Calculated properties

* monoclinic Sc<sub>6</sub>Au<sub>5</sub>Ga [C2/m]: DFT-PBEsol electronic density of states near the Fermi level (within about 0.4 eV) 0.799 states/eV per atom
* tetragonal TaCo<sub>4</sub>Al<sub>5</sub> [P4/mmm]: DFT-PBEsol (remark: without LO-TO splitting) maximum zone-center phonon frequency (no LO-TO splitting) 413 cm⁻¹
* vesignieite BaH<sub>2</sub>Cu<sub>3</sub>V<sub>2</sub>O<sub>10</sub> [C2/m], neutral vanadium-on-Cu antisite (2-fold site), 36 atoms per supercell, pure elements as reference: r²SCAN+D3(BJ)-ATM (remark: not the ground state) defect formation energy -4.17 eV
* hexagonal MgZnIn [P-6m2], (11-20) surface plane, slab thickness = 9.3 Å: DFT (LDA) work function Φ 4.32 eV
* tetragonal Mg<sub>2</sub>OS [I-42d]: DFT-r2SCAN bulk modulus B 88 GPa
* orthorhombic ScRhSi<sub>3</sub> [Cmmm], (100) surface plane, slab thickness = 3.9 Å: DFT-r2SCAN electronic density of states near the Fermi level (within about 0.2 eV) 0.569 states/eV per atom
* monoclinic ThSe<sub>2</sub>Cl<sub>2</sub> [C2/m]: HSE06+D3(BJ) calculated minimum vertical band gap 2.062 eV
* orthorhombic Au<sub>3</sub>Cu<sub>13</sub> [Amm2]: HISS electronic density of states near the Fermi level (within about 0.4 eV) 0.213 states/eV per atom
* rhombohedral CaScSe<sub>2</sub> [R-3m], (10-10) surface plane, slab thickness = 4.5 Å: DFT-HSE06 work function Φ 2.89 eV
* LiNbO3-type magnesium metatitanate [R3c], (11-20) surface plane, slab thickness = 10.1 Å: DFT (LDA) calculated minimum vertical band gap 2.898 eV [experiment: bulk MgTiO3 (geikielite, R-3): band gap = 3.7 eV]
* CaSn2Te3 [P-3m1], (11-20) surface, 4.5 Å film: SOGGA (remark: doubtful: it includes the strain energy of another functional's geometry) surface energy σ 0.32 J/m^2
* tetragonal La<sub>2</sub>Nb<sub>25</sub>C<sub>27</sub> [I4/mmm], middle dopant–dopant configuration: DFT-HSE06 electronic density of states near the Fermi level (within about 0.4 eV) 0.302 states/eV per atom